First-principles data

Compound; Space group; Method; Remark; Mixing enthalpy with respect to P3m1 HfSiC2 and P3m1 HfTiC2 [meV per atom]
C6Hf3Si2Ti; No. 157; r2SCAN; doubtful: it includes the strain energy of another functional's geometry; 58.04